Calculated properties

NaAgCl4 [P2_1/c] was studied in HSEsol, where its formation energy equals -0.82 eV per atom.

Within r2SCAN+U, Na2Ni3(PO4)2(OH)2 [C2/m] is found to have a volume of 10.2 Å³ per atom.